Calculated properties

In experiments on MnO (Fm-3m), the ordered moment is 5 μB (for Mn, neutron diffraction). Calculations on MnO [R3m] with r²SCAN yield a maximum zone-centre vibrational frequency of the computational cell of 500.7 1/cm and a maximum spin magnetic moment on a single atom of 4.044 μ_B.
Calculations on Mg2Cd3S5 [R3m] (at 2 GPa) with r²SCAN yield a static relative permittivity of 7.5.
With SG4, we obtain for CdHgZn2Te4 [P-42m] a reciprocal of the direction-averaged inverse hole effective mass of 0.106 m0.
Calculations on Ag4S2SeTe3Ti2 [P1] with r²SCAN yield a bulk modulus of 35 GPa.